Simulation summary

Calculations on an O atom (bonded to 2 Ga and 1 Zn; 2.86 Å from the defect) at an O vacancy (charge 0; the missing O was bonded to 3 Ga; nearest metals Ga at 1.5 Å, Ga at 1.6 Å, Ga at 2.1 Å, Ga at 3.6 Å and Ga at 3.7 Å) in a-Ga-Zn-O (cation ratio Ga:Zn = 5:1) with LAK on r2SCAN geometries (remark: such values missed their lab check; a learned potential made the glass) yield a ¹⁷O quadrupolar coupling constant C_Q of 4.46 MHz.
Calculations on an O atom (bonded to 1 In and 3 Ga; 2.56 Å from the defect) at an O vacancy holding one H (charge -1; as H on metal; the missing O was bonded to 1 In and 2 Ga; nearest metals Ga at 1.6 Å, Ga at 1.6 Å, In at 2.3 Å, In at 3.4 Å and Ga at 3.6 Å) in a-In-Ga-O (cation ratio In:Ga = 1:1) with HSE06 on r2SCAN geometries (remark: such values missed their lab check; a learned potential made the glass; metals trap two of the electrons, and in HSE06 such forms are almost never as stable as charge +1; the sign means little, as η is near 1) yield a ¹⁷O quadrupolar coupling constant C_Q of 3.19 MHz.
Calculations on an O atom (bonded to 3 Ga; 3.06 Å from the defect) at an O vacancy holding one H (charge -1; as H on metal; the missing O was bonded to 1 In and 3 Ga; nearest metals Ga at 1.8 Å, Ga at 2.0 Å, In at 2.5 Å, Ga at 2.5 Å and Ga at 3.1 Å) in amorphous 1:4:1 indium-gallium-zinc oxide with r²SCAN (remark: such values missed their lab check; a learned potential made the glass; metals trap two of the electrons, and in HSE06 such forms are almost never as stable as charge +1) yield a ¹⁷O quadrupolar coupling constant C_Q of 4.40 MHz and a quadrupolar asymmetry parameter ηQ of 0.33.
Calculations on an O atom (bonded to 1 In and 2 Zn; 3.17 Å from the defect) at an O vacancy (charge 0; the missing O was bonded to 2 In and 2 Ga; nearest metals Ga at 1.7 Å, In at 1.9 Å, Ga at 2.6 Å, In at 2.7 Å and Ga at 3.6 Å) in amorphous 2:3:1 indium-gallium-zinc oxide with r²SCAN (remark: such values missed their lab check; a learned potential made the glass) yield a ¹⁷O quadrupolar coupling constant C_Q of -5.28 MHz and a quadrupolar asymmetry parameter ηQ of 0.87.
With r²SCAN, we obtain for an O atom (bonded to 4 Zn at 1.91 to 1.99 Å) in a-In-Zn-O (cation ratio In:Zn = 1:3) (defect-free, quenched sample 7) (remark: such values missed their lab check; a learned potential made the glass) a ¹⁷O quadrupolar coupling constant C_Q of 2.98 MHz and a quadrupolar asymmetry parameter ηQ of 0.51.
Calculations on an O atom (bonded to 3 In; 3.61 Å from the defect) at interstitial H (charge +1; as a hydroxyl; nearest metals In at 2.6 Å, Ga at 2.7 Å, In at 2.7 Å, In at 2.9 Å and In at 3.0 Å) in amorphous 3:1:1 indium-gallium-zinc oxide with LAK on r2SCAN geometries (remark: such values missed their lab check; a learned potential made the glass) yield a ¹⁷O quadrupolar coupling constant C_Q of 5.13 MHz.
With HSE06 on r2SCAN geometries, we obtain for an O atom (bonded to 1 In, 1 Ga and 2 Zn; 2.69 Å from the defect) at an O vacancy with one H 3.9 Å away (charge -1; as H on metal; the missing O was bonded to 2 In and 1 Ga; the metals nearest to the vacant site are In at 1.6 Å, In at 2.0 Å, In at 2.9 Å, In at 3.5 Å and Ga at 3.5 Å) in reduced-density amorphous InGaZnO4 (ρ = 5.24 g cm⁻³) (remark: such values missed their lab check; a learned potential made the glass; metals trap two of the electrons, and in HSE06 such forms are almost never as stable as charge +1) a ¹⁷O quadrupolar coupling constant C_Q of -1.52 MHz.
With r²SCAN, we obtain for an O atom (bonded to 2 Ga and 1 Zn; to 2 Ga and 2 Zn without the defect; 3.78 Å from the defect) at an O vacancy (charge +2; the missing O was bonded to 2 Ga and 1 Zn; nearest metals Ga at 1.6 Å, Ga at 2.0 Å, Zn at 2.0 Å, Zn at 3.0 Å and Zn at 3.4 Å) in a-Ga-Zn-O (cation ratio Ga:Zn = 1:1) (remark: such values missed their lab check; a learned potential made the glass; includes a lasting rearrangement of the glass) a ¹⁷O quadrupolar coupling constant C_Q of 4.76 MHz and a quadrupolar asymmetry parameter ηQ of 0.59.
With r²SCAN, we obtain for an O atom (bonded to 3 In and 1 Ga at 1.85 to 2.38 Å) in amorphous In-Ga-Zn oxide (In:Ga:Zn = 10:1:1) (defect-free, quenched sample 5) (remark: such values missed their lab check; a learned potential made the glass) a ¹⁷O quadrupolar coupling constant C_Q of -3.80 MHz and a quadrupolar asymmetry parameter ηQ of 0.69.
With HSE06 on r2SCAN geometries, we obtain for an O atom (bonded to 1 Ga and 2 Zn; 2.83 Å from the defect) at interstitial H (charge +1; as a hydroxyl; nearest metals Ga at 2.4 Å, Zn at 2.4 Å, Zn at 2.5 Å, Zn at 2.9 Å and Zn at 3.0 Å) in a-Ga-Zn-O (cation ratio Ga:Zn = 1:2) (remark: such values missed their lab check; a learned potential made the glass; includes a lasting rearrangement of the glass) a ¹⁷O quadrupolar coupling constant C_Q of 3.42 MHz.
Calculations on an O atom (bonded to 3 Ga; 3.96 Å from the defect) at an O vacancy with one H 4.1 Å away (charge -1; as H on metal; the missing O was bonded to 2 Ga and 1 Zn; the metals nearest to the vacant site are Zn at 1.3 Å, Ga at 1.4 Å, Ga at 2.5 Å, Ga at 3.3 Å and Ga at 3.7 Å) in a-Ga-Zn-O (cation ratio Ga:Zn = 2:1) with HSE06 on r2SCAN geometries (remark: such values missed their lab check; a learned potential made the glass; metals trap two of the electrons; includes a lasting rearrangement of the glass) yield a ¹⁷O quadrupolar coupling constant C_Q of 6.10 MHz.
With HSE06 on r2SCAN geometries, we obtain for an O atom (bonded to 1 In and 3 Zn; 3.31 Å from the defect) at an O vacancy holding one H (charge +1; as H on metal; the missing O was bonded to 2 In and 2 Zn; nearest metals Zn at 1.9 Å, In at 2.3 Å, Zn at 2.6 Å, In at 2.7 Å and Zn at 3.1 Å) in a-In-Zn-O (cation ratio In:Zn = 1:2) (remark: such values missed their lab check; a learned potential made the glass) a ¹⁷O quadrupolar coupling constant C_Q of -2.62 MHz.
With HSE06 on r2SCAN geometries, we obtain for an O atom (neighbours Ga at 1.82 Å (which has 4 O), Zn at 1.87 Å (3 O), Zn at 1.90 Å (4 O); 2.38 Å from the defect) at an O vacancy holding two H (charge 0; as two H on metals; the missing O was bonded to 1 Ga and 3 Zn; nearest metals Zn at 1.7 Å, Zn at 2.0 Å, Ga at 2.3 Å, Zn at 2.9 Å and Ga at 3.2 Å) in amorphous In-Ga-Zn oxide (In:Ga:Zn = 1:3:2) (remark: such values missed their lab check; a learned potential made the glass) a ¹⁷O quadrupolar coupling constant C_Q of 5.40 MHz and a quadrupolar asymmetry parameter ηQ of 0.52.
With HSE06 on r2SCAN geometries, we obtain for an O atom (bonded to 3 Ga at 1.86 to 1.90 Å) (the higher in coupling of 2 such) in a-Ga2O3 (defect-free, quenched sample 8) (remark: such values missed their lab check; a learned potential made the glass) a ¹⁷O quadrupolar coupling constant C_Q of 6.15 MHz.
Calculations on an O atom (bonded to 3 In and 1 Zn; 3.24 Å from the defect) at interstitial H (charge +1; as a hydroxyl; nearest metals Zn at 2.4 Å, In at 2.5 Å, Zn at 2.7 Å, In at 2.8 Å and Ga at 2.8 Å) in amorphous In-Ga-Zn oxide (In:Ga:Zn = 3:1:2) with LAK on r2SCAN geometries (remark: such values missed their lab check; a learned potential made the glass) yield a ¹⁷O quadrupolar coupling constant C_Q of -1.41 MHz.
With r²SCAN, we obtain for an O atom (bonded to 3 In and 1 Zn at 2.04 to 2.21 Å) in amorphous In-Ga-Zn oxide (In:Ga:Zn = 5:1:3) (defect-free, quenched sample 5) (remark: such values missed their lab check; a learned potential made the glass) a ¹⁷O quadrupolar coupling constant C_Q of 2.13 MHz and a quadrupolar asymmetry parameter ηQ of 0.54.
Calculations on an O atom (bonded to 2 In and 2 Ga; 3.14 Å from the defect) at an O vacancy (charge +2; the missing O was bonded to 2 In and 2 Ga; nearest metals Ga at 2.3 Å, In at 2.4 Å, Ga at 2.4 Å, In at 2.4 Å and Ga at 3.3 Å) in a-In-Ga-O (cation ratio In:Ga = 1:2) with LAK on r2SCAN geometries (remark: such values missed their lab check; a learned potential made the glass) yield a ¹⁷O quadrupolar coupling constant C_Q of -2.45 MHz.
With r²SCAN, we obtain for an O atom (bonded to 1 In, 1 Ga and 1 Zn; 3.09 Å from the defect) at an O vacancy (charge 0; the missing O was bonded to 1 In, 1 Ga and 1 Zn; nearest metals In at 1.3 Å, Ga at 1.7 Å, Zn at 3.2 Å, In at 3.4 Å and Zn at 3.5 Å) in amorphous 1:2:1 indium-gallium-zinc oxide (remark: such values missed their lab check; a learned potential made the glass; includes a lasting rearrangement of the glass) a ¹⁷O quadrupolar coupling constant C_Q of 4.53 MHz and a quadrupolar asymmetry parameter ηQ of 0.74.
With r²SCAN, we obtain for an O atom (bonded to 1 Ga and 3 Zn; 3.86 Å from the defect) at interstitial H (charge -1; as a hydroxyl; nearest metals Zn at 2.5 Å, In at 2.5 Å, Zn at 2.5 Å, Zn at 2.6 Å and In at 2.7 Å) in amorphous 2:1:3 indium-gallium-zinc oxide (remark: such values missed their lab check; a learned potential made the glass; it may ionize in a larger cell; metals trap two of the electrons, and in HSE06 such forms are almost never as stable as charge +1) a ¹⁷O quadrupolar coupling constant C_Q of 1.00 MHz and a quadrupolar asymmetry parameter ηQ of 0.42.
With LAK on r2SCAN geometries, we obtain for an O atom (bonded to 1 In and 3 Zn; 2.22 Å from the defect) at an O vacancy (charge +2; the missing O was bonded to 1 In, 1 Ga and 2 Zn; nearest metals Zn at 2.1 Å, Zn at 2.3 Å, Ga at 2.3 Å, In at 2.6 Å and Ga at 2.9 Å) in amorphous 1:1:4 indium-gallium-zinc oxide (remark: such values missed their lab check; a learned potential made the glass) a ¹⁷O quadrupolar coupling constant C_Q of -2.35 MHz.
With HSE06 on r2SCAN geometries, we obtain for an O atom (bonded to 1 In and 3 Zn; 2.91 Å from the defect) at an O vacancy holding one H (charge -1; as H on metal; the missing O was bonded to 1 In and 3 Zn; nearest metals Zn at 1.6 Å, Zn at 1.9 Å, In at 2.1 Å, Zn at 2.5 Å and Zn at 3.1 Å) in a-In-Zn-O (cation ratio In:Zn = 1:5) (remark: such values missed their lab check; a learned potential made the glass; it may ionize in a larger cell; metals trap two of the electrons, and in HSE06 such forms are almost never as stable as charge +1) a ¹⁷O quadrupolar coupling constant C_Q of 2.79 MHz.
With r²SCAN, we obtain for an O atom (bonded to 3 Ga; 1.75 Å from the defect) at interstitial H (charge +1; as a hydroxyl; nearest metals Ga at 2.4 Å, In at 2.6 Å, Ga at 2.7 Å, Ga at 3.1 Å and Ga at 3.2 Å) in amorphous 3:2:1 indium-gallium-zinc oxide (remark: such values missed their lab check; a learned potential made the glass; includes a lasting rearrangement of the glass) a ¹⁷O quadrupolar coupling constant C_Q of 4.06 MHz and a quadrupolar asymmetry parameter ηQ of 0.60.
With r²SCAN, we obtain for an O atom (bonded to 1 Ga and 3 Zn at 1.89 to 2.17 Å) in a-Ga-Zn-O (cation ratio Ga:Zn = 1:5) (defect-free, quenched sample 7) (remark: such values missed their lab check; a learned potential made the glass) a ¹⁷O quadrupolar coupling constant C_Q of -2.55 MHz and a quadrupolar asymmetry parameter ηQ of 0.78.
With r²SCAN, we obtain for an O atom (bonded to 3 Ga at 1.84 to 2.13 Å) in a-In-Ga-O (cation ratio In:Ga = 2:1) (defect-free, quenched sample 3) (remark: such values missed their lab check; a learned potential made the glass) a ¹⁷O quadrupolar coupling constant C_Q of 4.96 MHz and a quadrupolar asymmetry parameter ηQ of 0.27.